DFT results

With r2SCAN ΔSCF, we obtain for a Zn atom (with a share of the trapped electrons; neighbours O at 1.94, 2.06 and 2.33 Å; nearest metal Zn at 2.44 Å; 2.71 Å from the defect) at interstitial H (charge -1; as a hydroxyl; nearest metals Zn at 2.2 Å, Zn at 2.4 Å, Zn at 2.4 Å, In at 2.6 Å and Zn at 2.7 Å) in amorphous oxide of In and Zn in the atomic ratio 1:3 (remark: not checked against measurements; a learned potential made the glass; it may ionize in a larger cell; metals trap two of the electrons, and in HSE06 such forms are almost never as stable as charge +1; includes a lasting rearrangement of the glass; without the cell's charged background, about 0.2 eV higher per unit of positive charge) a Zn 2p core-level binding energy shift relative to the Zn average in the defect-free film of 0.12 eV.

Calculations on a Zn atom (neighbours O at 1.91, 1.97, 1.98, 2.16 and 2.47 Å; nearest metal In at 2.99 Å) in amorphous InGaZnO4 (cooled at 270 K/ps) (defect-free, quenched sample 1) with HSE06 ΔSCF on r2SCAN geometries (remark: not checked against measurements; a learned potential made the glass) yield a Zn 2p core-level binding energy shift relative to the Zn average in the defect-free film of 0.32 eV.

Calculations on a Zn atom (neighbours O at 1.98, 2.00 and 2.01 Å; H at 1.64 Å; nearest metal Zn at 2.96 Å; 1.64 Å from the defect) at interstitial H (charge -1; as H on metal; nearest metals Zn at 1.6 Å, In at 2.0 Å, In at 2.4 Å, Zn at 2.8 Å and Ga at 3.7 Å) in a-In–Ga–Zn–O with cation ratio In:Ga:Zn = 2:1:1 with r2SCAN ΔSCF (remark: not checked against measurements; a learned potential made the glass; usually not the lowest form at this charge; includes a lasting rearrangement of the glass; without the cell's charged background, about 0.2 eV higher per unit of positive charge) yield a Zn 2p core-level binding energy shift relative to the Zn average in the defect-free film of 0.04 eV.